Simulation summary

gittinsite (ZrCaSi$_2$O$_7$) / MS2 (remark: doubtful: it includes the strain energy of another functional's geometry) / formation energy -3.2 eV per atom